crystal; space group; system; theory; remark; result
zinc-blende gallium(III) antimonide; No. 216; Fe_i center, in the growth that favours it most, with chemical potentials relative to the elements of -0.05 eV for Fe; r2SCAN+rVV10 with HSE06 band edges; "an unsure finite-size correction; a lower state may be missing; not checked against measurements"; "formation energy (charge +2, Fermi level at VBM) 2.15 eV; formation energy (charge +1, Fermi level at VBM) 1.83 eV; formation energy (charge 0, Fermi level at VBM) 2.54 eV; formation energy (charge -1, Fermi level at VBM) 3.87 eV; formation energy (charge -2, Fermi level at VBM) 5.21 eV; defect formation energy at mid-gap 2.27 eV"
cubic La2O3; Ia-3; interstitial N, in the growth that favours it most, with chemical potentials relative to the elements of -1.03 eV for N; r2SCAN with HSE06 band edges; "a lower state may be missing; not checked against measurements"; "formation energy (charge -3, Fermi level at VBM) 12.93 eV; defect formation energy at mid-gap 4.25 eV"
cubic In4AsP3; No. 215; Ar_i center, an ordered alloy, in the growth that favours it most, with chemical potentials relative to the elements of 0 eV for Ar; r2SCAN+rVV10 with HSE06 band edges; "a lower state may be missing; not checked against measurements"; "formation energy (charge +2, Fermi level at VBM) 3.00 eV; formation energy (charge +1, Fermi level at VBM) 3.66 eV; formation energy (charge 0, Fermi level at VBM) 3.49 eV; defect formation energy at mid-gap 3.49 eV"
alpha-Al2O3; R-3c; interstitial C, in the growth that favours it most, with chemical potentials relative to the elements of 0 eV for C; r2SCAN with HSE06 band edges; "a lower state may be missing; an unsure finite-size correction; not checked against measurements"; formation energy (charge +3, Fermi level at VBM) -2.88 eV
cubic Al8SbAs7; No. 216; Mg_Al center, an ordered alloy, on the 16e site with 3 As + 1 Sb neighbours at a mean 2.49 Å, in the growth that favours it most, with chemical potentials relative to the elements of -0.86 eV for Mg and -0.54 eV for Al; r2SCAN with HSE06 band edges; not checked against measurements; "formation energy (charge 0, Fermi level at VBM) 1.21 eV; formation energy (charge -1, Fermi level at VBM) 1.68 eV; defect formation energy at mid-gap 0.85 eV"
cubic Zn4SeS3; No. 215; Y_Zn center, an ordered alloy, in the growth that favours it most, with chemical potentials relative to the elements of -3.08 eV for Y and 0 eV for Zn; r2SCAN with HSE06 band edges; not checked against measurements; "formation energy (charge +1, Fermi level at VBM) -0.35 eV; formation energy (charge -1, Fermi level at VBM) 5.57 eV; formation energy (charge -2, Fermi level at VBM) 9.59 eV; defect formation energy at mid-gap 1.17 eV"
monoclinic B4C (tetraboron carbide); No. 8; Pt_i center, in the growth that favours it most, with chemical potentials relative to the elements of -0.35 eV for Pt; r2SCAN with HSE06 band edges; "a lower state may be missing; an unsure finite-size correction; not checked against measurements"; "formation energy (charge +4, Fermi level at VBM) 6.12 eV; formation energy (charge +3, Fermi level at VBM) 5.96 eV; formation energy (charge +2, Fermi level at VBM) 5.54 eV; formation energy (charge -4, Fermi level at VBM) 21.78 eV"
CaF2; Fm-3m; interstitial Pt, in the growth that favours it most, with chemical potentials relative to the elements of 0 eV for Pt; r2SCAN with HSE06 band edges; "a lower state may be missing; not checked against measurements"; "formation energy (charge +1, Fermi level at VBM) 1.79 eV; formation energy (charge 0, Fermi level at VBM) 6.50 eV; formation energy (charge -1, Fermi level at VBM) 13.36 eV; formation energy (charge -2, Fermi level at VBM) 19.31 eV; defect formation energy at mid-gap 6.50 eV"
triclinic Ge4Se3S; No. 2; Ru_i center, an ordered alloy, in the growth that favours it most, with chemical potentials relative to the elements of -1.02 eV for Ru; r2SCAN+rVV10 with HSE06 band edges; "a lower state may be missing; not checked against measurements"; "formation energy (charge +3, Fermi level at VBM) 1.68 eV; formation energy (charge +2, Fermi level at VBM) 1.15 eV; formation energy (charge +1, Fermi level at VBM) 1.60 eV; formation energy (charge 0, Fermi level at VBM) 2.15 eV; formation energy (charge -1, Fermi level at VBM) 2.88 eV; formation energy (charge -2, Fermi level at VBM) 3.71 eV"
zinc-blende CdTe; F-43m; interstitial Cu, in the growth that favours it most, with chemical potentials relative to the elements of 0 eV for Cu; r2SCAN+rVV10 with HSE06 band edges; "a lower state may be missing; not checked against measurements"; "formation energy (charge +1, Fermi level at VBM) 0.20 eV; defect formation energy at mid-gap 0.98 eV"
cubic Al3InP4; No. 215; Ce_Al center, an ordered alloy, in the growth that favours it most, with chemical potentials relative to the elements of -2.81 eV for Ce and -0.74 eV for Al; r2SCAN with HSE06 band edges; "the defect may not keep this charge in a larger cell; not checked against measurements"; "formation energy (charge +2, Fermi level at VBM) 2.35 eV; formation energy (charge -2, Fermi level at VBM) 8.14 eV"
monoclinic As2Se3; P21/c; interstitial W, in the growth that favours it most, with chemical potentials relative to the elements of -1.38 eV for W; r2SCAN+rVV10 with HSE06 band edges; "a lower state may be missing; not checked against measurements"; "formation energy (charge -3, Fermi level at VBM) 8.59 eV; formation energy (charge -4, Fermi level at VBM) 10.76 eV"
rock-salt lead monoselenide; -; Hf_Pb center, in the growth that favours it most, with chemical potentials relative to the elements of -1.96 eV for Hf and 0 eV for Pb; r2SCAN+rVV10 with HSE06 band edges; not checked against measurements; "formation energy (charge +2, Fermi level at VBM) -0.91 eV; defect formation energy at mid-gap -0.19 eV"
MgZn7Se8; F-43m; In on Zn's site, an ordered alloy, on the 4b site with 4 Se neighbours at a mean 2.47 Å, in the growth that favours it most, with chemical potentials relative to the elements of 0 eV for In and -0.34 eV for Zn; r2SCAN with HSE06 band edges; not checked against measurements; "formation energy (charge +1, Fermi level at VBM) -1.25 eV; formation energy (charge -1, Fermi level at VBM) 3.96 eV; defect formation energy at mid-gap 0.00 eV"
cubic Sc2O3; Ia-3; As on O's site, with the pure elements as reservoirs; HSE06 hybrid DFT; "an unsure finite-size correction; not checked against measurements"; formation energy (charge +7, Fermi level at VBM) -5.05 eV
beta-trisilicon tetranitride; -; C_Si center, in the growth that favours it most, with chemical potentials relative to the elements of 0 eV for C and -1.6 eV for Si; r2SCAN with HSE06 band edges + a polaron self-interaction correction; not checked against measurements; formation energy (charge +1, Fermi level at VBM) 3.56 eV
rhombohedral Bi2Se3; R-3m; Gd on Bi's site, with chemical potentials relative to the elements of 0 eV for Gd and 0 eV for Bi; r2SCAN+rVV10 with HSE06 band edges; "the guest's 4f shell is frozen; not checked against measurements"; "formation energy (charge +2, Fermi level at VBM) -3.29 eV; formation energy (charge 0, Fermi level at VBM) -4.15 eV; defect formation energy at mid-gap -4.15 eV"
luzonite AlGa3As4; No. 215; H_As center, an ordered alloy, in the growth that favours it most, with chemical potentials relative to the elements of -0.71 eV for H and -0.9 eV for As; r2SCAN with HSE06 band edges; "an unsure finite-size correction; not checked against measurements"; "formation energy (charge -3, Fermi level at VBM) 7.80 eV; formation energy (charge -4, Fermi level at VBM) 9.71 eV"
HfZrO4 (hafnium zirconate); No. 2; Zn_Hf center, an ordered alloy, in the growth that favours it most, with chemical potentials relative to the elements of -2.18 eV for Zn and -9.21 eV for Hf; r2SCAN with HSE06 band edges; not checked against measurements; "formation energy (charge 0, Fermi level at VBM) 3.69 eV; formation energy (charge -2, Fermi level at VBM) 6.12 eV; defect formation energy at mid-gap 0.74 eV"
h-BN; P63/mmc; Mn on B's site, in the growth that favours it most, with chemical potentials relative to the elements of -0.51 eV for Mn and -1.77 eV for B; r2SCAN+rVV10 with HSE06 band edges; "not converged with the cell's size; an unsure finite-size correction; not checked against measurements"; formation energy (charge +2, Fermi level at VBM) 1.74 eV
orthorhombic ZnMgO2; No. 26; W_Zn center, an ordered alloy, in the growth that favours it most, with chemical potentials relative to the elements of -0.14 eV for W and 0 eV for Zn; r2SCAN with HSE06 band edges; "the host itself is unstable; the chemical potentials are unsure; an unsure finite-size correction; not checked against measurements"; "formation energy (charge +4, Fermi level at VBM) -6.18 eV; formation energy (charge +3, Fermi level at VBM) -5.08 eV; defect formation energy at mid-gap 0.72 eV"
HfSiO4; I41/amd; Fe on Si's site, in the growth that favours it most, with chemical potentials relative to the elements of -2.59 eV for Fe and -7.1 eV for Si; r2SCAN with HSE06 band edges; "an unsure finite-size correction; not checked against measurements"; "formation energy (charge -3, Fermi level at VBM) 16.76 eV; formation energy (charge -4, Fermi level at VBM) 24.38 eV"
YAl3N4; Cm; Nb on Al's site, an ordered alloy, on the 2a site with 4 N neighbours at a mean 1.95 Å, in the growth that favours it most, with chemical potentials relative to the elements of -1.64 eV for Nb and -2.23 eV for Al; r2SCAN with HSE06 band edges; "the host itself is unstable; the chemical potentials are unsure; not checked against measurements"; "formation energy (charge +2, Fermi level at VBM) -3.76 eV; formation energy (charge +1, Fermi level at VBM) -1.25 eV; formation energy (charge 0, Fermi level at VBM) 1.64 eV; formation energy (charge -1, Fermi level at VBM) 5.46 eV; formation energy (charge -2, Fermi level at VBM) 9.80 eV; defect formation energy at mid-gap -0.05 eV"
2H-MoTe2; P63/mmc; interstitial Fe, in the growth that favours it most, with chemical potentials relative to the elements of 0 eV for Fe; r2SCAN+rVV10 with HSE06 band edges; "a lower state may be missing; the defect may not keep this charge in a larger cell; not checked against measurements"; formation energy (charge -2, Fermi level at VBM) 4.30 eV